Computed values

* adsorbate-free Y₂O₃(111) in the bixbyite structure, surface Y atom (bonded to 5 O, and to F of the adsorbate; 1.2 Å below the adsorbate-free surface's top heavy atom) beside reacted hexafluoroacetylacetone (enol) (split into C5HF6O2 (on Y) and H (on O)), 0.52 nm⁻² coverage: PBEsol ΔSCF on r²SCAN+rVV10 geometries (remark: its lab check passed, but had no case like this; other products may be lower; less sure for a transition metal in a compound) Y 3d5/2 core-level shift with respect to the substrate line 0.21 eV